We ran r2SCAN shifted to the HSE06 gap on cubic double perovskite strontium aluminum niobate and found that its long-wavelength limit of the optical refractive index n_∞ is 2.04, its ε_inf is 4.16, its n(589 nm) is 2.09, its ν_d is 30, its direct absorption edge (α = 1 μm⁻¹) is 4.75 eV and its calculated E_onset − E_g is 0.23 eV.